## NaZr2AsTe2 (R-3m, rhombohedral)
r²SCAN results
magnetic moment: 0.00 μB/atom

## Ti5Au2C3 (R-3m, rhombohedral)
r²SCAN results
ratio of the second-largest to the largest principal plasma energy: 1
solar absorption efficiency of a flat surface: 44 %
visible light transmittance of a film 10 nm thick: 27 %
negative of the ratio of the real to the imaginary part of the permittivity at 633 nm: 0.00
reflectance R at λ = 633 nm: 47 %
reflectance difference between polarizations at 633 nm: 4 points

## BaCa2RhO5 (Immm, orthorhombic)
r²SCAN results
lowest Γ-point optical vibrational wavenumber: 75 cm^-1

## CaTaN2 (R-3m)
r²SCAN results
bulk modulus: 215 GPa

## ErMnNi4 (F-43m, cubic)
r²SCAN results
energy width of the hyperbolic regime: 0.00 eV
C* (CIE L*C*h): 9
CIELAB lightness: 84
a* value: 0.00
CIE 1976 colour parameter b*: 9
smallest eigenvalue of the plasma frequency tensor: 3.64 eV

## CsSrHg4 (P6/mmm)
PBEsol with the coupling to phonons results
Sommerfeld coefficient: 14.53 mJ/(mol K²)

## ScMn6Sn6(10-11) slab (P6/mmm, hexagonal)
r²SCAN results
work function Φ: 4.35 eV

## MnPd6Zn5 (Cmmm)
r²SCAN results
modulus of rigidity: 60 GPa
E-modulus: 159 GPa

## Ca5Al5Sb (P-6m2, hexagonal)
r²SCAN results
cell volume per atom: 25.2 A^3/atom

## BaS2 (barium disulfide) (C2/c, monoclinic)
r²SCAN+rVV10 results
modulus of rigidity: 14 GPa
E-modulus: 38 GPa

## CsHg3Bi (I4mm, tetragonal)
r²SCAN+rVV10 results
cell volume per atom: 32.9 A^3/atom

## Pb4Zr3TeO13 (R3m, rhombohedral)
r²SCAN+rVV10 results
cell volume per atom: 14.6 A^3/atom

## Ca11Fe2N10 (Cm, monoclinic)
HSE results
remark: without scattering by spins
lattice contribution to the a-axis thermal conductivity at 300 K (HSE06 + BTE): 3.60 W m-1 K-1
phononic thermal conductivity κ_ph parallel to the crystallographic b axis at 300 K from the BTE at the HSE06 level: 2.50 W m-1 K-1
HSE06 lattice thermal conductivity κ_lat in the c direction at 300 K from the phonon Boltzmann equation: 2.04 W m-1 K-1
average lattice thermal conductivity without isotope scattering at 300 K from the Boltzmann transport equation using HSE06: 2.72 W m-1 K-1
maximum directional lattice thermal conductivity κ_lat at T = 300 K (BTE with HSE06 force constants): 3.61 W m-1 K-1

## CuAu-I ordered InGaAs2 (P-4m2, tetragonal)
a fit to the RPA's screening (on r²SCAN's bands) results
range-separation parameter of the model dielectric function: 1.18 Å⁻¹

## Ag3SbO4 (P41, tetragonal)
r²SCAN results
cell volume per atom: 13.9 A^3/atom

## MgMo2O4 (Fd-3m, cubic)
r²SCAN+U+rVV10 results
relative weight of four-phonon processes in the scattering of heat-conducting phonons at 300 K (r2SCAN+U Boltzmann transport): 22.0 %
Λ_50 (r2SCAN+U phonon BTE, 300 K): 144.0 nm